At the SevenNet-0 (machine-learned potential) level, yttrium aluminum fluoride (YAlF6) in Fm-3m shows a lowest zone-centre optic mode frequency (negative when imaginary) of 32.26 cm-1.
According to GGA-PBEsol, CsRb2At3 in P-3m1 ((0001)-plane biaxial strain: +1%, cell clamped out of plane) has a static ε_r of 5.8.
According to LDA, ordered Mg0.5Hg0.5Se in I-42d (uniaxial [001] strain of -1%) has a volume per atom of 26.9 Å³/atom.
According to r2SCAN+rVV10, HfCrSi2C4 in P3m1 (on the lattice of HfTaSi2C4) has a net magnetic moment μ of 0.25 Bohr magnetons per atom.